Simulation summary

| Crystal | Space group | System | Method | Remark | Result |
|---|---|---|---|---|---|
| Mn-Pd-Ni compound MnPdNi3 | No. 5 | - | GGA-PBEsol | - | density of states within about 0.4 eV of the Fermi energy 1.247 states/eV per atom; degree of spin polarisation around EF -31.50 %; largest single-site spin moment (m_max) 3.396 μB |
| Sn3Si5Ge8 | R3m | neutral Si-on-Ge antisite (site 7 of 8), 48-atom cell | BEEF-vdW | - | density of states within about 0.4 eV of the Fermi energy 0.064 states/eV per atom |
| Hf-Zr-Ir-Sn compound HfZrIr2Sn2 | No. 31 | - | SCAN | - | density of states within about 0.4 eV of the Fermi energy 0.453 states/eV per atom |
| Ca3Cu4Ga4 | I-42m | - | HSE | - | density of states within about 0.4 eV of the Fermi energy 0.381 states/eV per atom |
| ordered Zr0.5Ti0.5Te2 | No. 10 | Ag-for-Zr substitution (AgZr), 1 in 4 | r²SCAN+rVV10 | - | density of states within about 0.4 eV of the Fermi energy 0.413 states/eV per atom |
| Mn5Si3-type pentatitanium trisilicide | - | Cu-for-Ti substitution (CuTi) (15-fold site), 1 in 20 | HSEsol | - | density of states within about 0.4 eV of the Fermi energy 0.412 states/eV per atom |
| Pt3Ag2 | P1 | Pb substituting for Ag (site 3 of 4), 1 in 12 | r²SCAN | - | density of states within about 0.4 eV of the Fermi energy 0.708 states/eV per atom |
| La6Sb3As2Te | No. 12 | neutral La vacancy (VLa) (next to 3 As and 3 Sb), 36-atom cell | r²SCAN+SOC | - | density of states within about 0.4 eV of the Fermi energy 0.195 states/eV per atom |
| cadmium oxide | No. 225 | - | HSE | - | density of states within about 0.4 eV of the Fermi energy 0.011 states/eV per atom |
| Sc-Cr-Pd compound ScCr2Pd9 | No. 123 | neutral Pd antisite on the Sc site (PdSc), 48-atom cell | GGA-PBEsol | not the ground state | density of states within about 0.4 eV of the Fermi energy 1.147 states/eV per atom; degree of spin polarisation around EF 37.96 %; largest single-site spin moment (m_max) 2.885 μB |
| iron boride (Fe3B2) | No. 127 | - | WC | - | density of states within about 0.4 eV of the Fermi energy 0.760 states/eV per atom; degree of spin polarisation around EF -23.71 %; largest single-site spin moment (m_max) 2.107 μB |
| niobium | No. 229 | - | r²SCAN | - | density of states within about 0.4 eV of the Fermi energy 1.400 states/eV per atom |